DFT results

With LDA+SOC, we obtain for trigonal ordered Ba$_{0.5}$Sr$_{0.5}$CuGa in P-3m1 (on the lattice of BaSrPd2Ga2) a DOS near E$_{F}$ (about ±0.2 eV) of 0.949 states/eV per atom.
With AM05, we obtain for trigonal CrVC in P3m1 (on the lattice of HfCrC) a DOS near E$_{F}$ (about ±0.2 eV) of 0.612 states/eV per atom and an average v$_{F}$ of 2.821 10⁵ m/s.
With DFT-r2SCAN, we obtain for rhombohedral Ge$_{3}$C in R3m (-2.25% uniaxial strain along [11-20]) (remark: doubtful: the average over energy may be far from the value at the Fermi level itself, and can even change the other way) a DOS near E$_{F}$ (about ±0.2 eV) of 0.123 states/eV per atom.
Calculations on ZnPbAsSb in Cc with DFT-PBEsol yield a DOS near E$_{F}$ (about ±0.2 eV) of 0.104 states/eV per atom.
Calculations on delta-Ni$_{2}$Al$_{3}$ with DFT (LDA) yield a DOS near E$_{F}$ (about ±0.2 eV) of 0.259 states/eV per atom.
Calculations on tetragonal SnScTe in P4/nmm (-1% biaxial strain in the (001) plane) with TM yield a DOS near E$_{F}$ (about ±0.2 eV) of 0.468 states/eV per atom, a ΔE vs. the undeformed cell of 2.446 meV atom⁻¹ and an average in-plane normal stress (+ tensile, − compressive) of -1.535 GPa.
Calculations on tetragonal Ba$_{2}$Sb in I4/mmm (-0.5% uniaxial strain along [110]) with LAK (remark: doubtful) yield a DOS near E$_{F}$ (about ±0.2 eV) of 0.417 states/eV per atom.
With DFT-r2SCAN, we obtain for tetragonal FeCa$_{2}$O$_{2}$F$_{2}$ in I4/mmm a DOS near E$_{F}$ (about ±0.2 eV) of 0.156 states/eV per atom, an electron spin polarization in an energy window around E$_{F}$ of -64.84 % and a maximum local spin moment of 3.203 μ_B.
Calculations on orthorhombic PtIr$_{5}$ in Cmmm (+1% biaxial strain in the (001) plane) with WC yield a DOS near E$_{F}$ (about ±0.2 eV) of 1.035 states/eV per atom.
With DFT-PBEsol, we obtain for tetragonal Cu$_{3}$Ti$_{5}$ in P-4m2 a DOS near E$_{F}$ (about ±0.2 eV) of 1.240 states/eV per atom, an electron spin polarization in an energy window around E$_{F}$ of 8.29 %, a modulus of rigidity (Hill average) of 59.97 GPa, an isotropic Young's modulus in the Voigt–Reuss–Hill (VRH) scheme of 156.7 GPa, a C$_{11}$ of 228.1 GPa and a C$_{12}$ of 91.90 GPa.
Calculations on tetragonal GaNiSrGe$_{2}$ in I4mm (on the lattice of SrNiSnGe2) with DFT-HSE06 yield a DOS near E$_{F}$ (about ±0.2 eV) of 0.272 states/eV per atom.
With DFT-PBEsol, we obtain for HfV3CN2 in Imm2 a DOS near E$_{F}$ (about ±0.2 eV) of 0.615 states/eV per atom, a modulus of rigidity (Hill average) of 145.5 GPa, an isotropic Young's modulus in the Voigt–Reuss–Hill (VRH) scheme of 366.0 GPa, an isotropic Poisson ratio (VRH) of 0.257, a polycrystalline longitudinal sound velocity of 7.297 km/s and a polycrystalline transverse sound velocity of 4.171 km/s.
Calculations on L21 AlCu$_{2}$Hf with DFT-PBEsol yield a DOS near E$_{F}$ (about ±0.2 eV) of 0.301 states/eV per atom, an average v$_{F}$ of 7.649 10⁵ m/s, a polarization-averaged intraband plasma energy of 5.702 eV and a ρ$_{0λ}$ averaged over transport directions of 11.62 10⁻¹⁶ Ω m².
With WC, we obtain for tetragonal TlBaLiSb$_{2}$ in I-4m2 a DOS near E$_{F}$ (about ±0.2 eV) of 0.177 states/eV per atom.
Calculations on tetragonal Al$_{2}$NiTi in P4/mmm with WC yield a DOS near E$_{F}$ (about ±0.2 eV) of 0.606 states/eV per atom and an average v$_{F}$ of 3.883 10⁵ m/s.
Calculations on CrMoNi8 in P4/m with BEEF-vdW yield a DOS near E$_{F}$ (about ±0.2 eV) of 1.232 states/eV per atom.
With DFT-HSE06, we obtain for rhombohedral HfLaP$_{2}$ in R-3m (on the lattice of SrHfP2) a DOS near E$_{F}$ (about ±0.2 eV) of 0.330 states/eV per atom and an average v$_{F}$ of 7.467 10⁵ m/s.
With DFT (LDA), we obtain for tetragonal RuW$_{4}$ in I4/mmm a DOS near E$_{F}$ (about ±0.2 eV) of 1.140 states/eV per atom.
Calculations on PdAuNiSn2 in P3m1 (+1% biaxial strain in the (10-10) plane) with DFT-r2SCAN yield a DOS near E$_{F}$ (about ±0.2 eV) of 0.369 states/eV per atom, a ΔE vs. the undeformed cell of 1.198 meV atom⁻¹ and an average in-plane normal stress (+ tensile, − compressive) of 1.177 GPa.
Calculations on In3AlSb2As2 in R3m with DFT (LDA) yield a DOS near E$_{F}$ (about ±0.2 eV) of 0.042 states/eV per atom.
Calculations on monoclinic Ca$_{2}$O$_{2}$Cl$_{3}$ in C2/m (-1% uniaxial strain along [100]) with DFT-r2SCAN yield a DOS near E$_{F}$ (about ±0.2 eV) of 0.641 states/eV per atom.
Calculations on trigonal Al$_{3}$NiIrRu in P3m1 with BLYP yield a DOS near E$_{F}$ (about ±0.2 eV) of 0.495 states/eV per atom.
Calculations on tetragonal AgMgSrSi$_{2}$ in I-4m2 with DFT-HSE06 yield a DOS near E$_{F}$ (about ±0.2 eV) of 0.179 states/eV per atom.
Calculations on hexagonal CoIrNb in P6$_{3}$/mmc (+2.4% uniaxial strain along [11-20]) with DFT (LDA) yield a DOS near E$_{F}$ (about ±0.2 eV) of 0.768 states/eV per atom, a ΔE vs. the undeformed cell of 8.893 meV atom⁻¹ and a tension-positive uniaxial stress of 9.024 GPa.